Computed values

At the DFT-HSE06 level, MnPtO4 (I41md) shows a computed direct gap E_g^dir of 1.57 eV.

According to DFT-r2SCAN, Mg2SiO4 (Fd-3m) has a lattice thermal conductivity along the a axis at 300 K from the Boltzmann transport equation with r2SCAN of 33.37 W/(m·K), a κ_lat,b (300 K, BTE, r2SCAN) of 33.37 W/(m·K), a phonon thermal conductivity along the c axis at 300 K from r2SCAN Boltzmann transport calculations of 33.37 W/(m·K), a phonon MFP at 50% of cumulative κ_L at 300 K from the Boltzmann transport equation with r2SCAN of 60.7 nm, a directionally averaged lattice thermal conductivity κ_l at 300 K for a monoisotopic composition (Peierls–Boltzmann equation, r2SCAN) of 34.49 W/(m·K) and a proportion of heat-carrying phonon scattering due to four-phonon interactions in an r2SCAN BTE calculation at 300 K of 3.4 %. Experimentally, Mg2SiO4 (forsterite, Pnma) has a thermal conductivity of 5.15 W/(m K) (295 K) and a thermal conductivity of 5.573 W/(m K).